r2SCAN+D3(BJ) predicts that BrISr [Pnma] has a mean electronic relative permittivity of 3.861 and a long-wavelength refractive index (mean over directions) of 1.965.